Calculated properties

According to r2SCAN+rVV10, C11H15N3O3 in P21 has a modulus of elasticity in shear of 4.2 GPa, a modulus of elasticity of 11.3 GPa, a Poisson's coefficient ν of 0.34, a ρ_calc of 1.43 g/cm³, a bulk modulus of elasticity of 11.5 GPa and a universal anisotropy of 4.9.